Calculated properties

HSEsol run on Ni₃In₇ in Im3̄m, cubic finished: density of states within about 0.4 eV of the Fermi level = 0.202 states/eV per atom
HSE06 hybrid DFT run on B11 TiAg in P4/nmm, Sb substituting for Ti, 1 in 16 finished: density of states within about 0.4 eV of the Fermi level = 0.364 states/eV per atom
DFT (PBEsol) run on MgYSc₄ in P4/mmm, tetragonal finished: elastic constant C33 = 61.62 GPa, elastic constant C44 = 46.10 GPa, Poisson's ratio (Hill average) = 0.275, longitudinal speed of sound in a polycrystal = 5.094 km/s, transverse speed of sound in a polycrystal = 2.839 km/s, elastic Debye temperature = 323.6 K
r2SCAN meta-GGA run on BaAgGa3 in I4mm, (100) surface, 4.5 Å film (remark: doubtful) finished: density of states within about 0.2 eV of the Fermi level = 0.657 states/eV per atom